First-principles data

[DFT-r2SCAN] Li8Mn4O11 (space group P1): largest local moment = 2.99 μB, spontaneous magnetization = 0.00 T, energy advantage of parallel spin alignment over the best alternative arrangement = -95 meV per magnetic atom
[r2SCAN+U] SrCoRuO5 (space group C2/c): V/N = 12.9 A^3/atom
[DFT-r2SCAN] Hf4NiN2(023) surface (space group Cmcm), no spin: work function φ = 3.55 eV
[DFT-r2SCAN] TaVW (space group Imma): formation energy = -0.14 eV/atom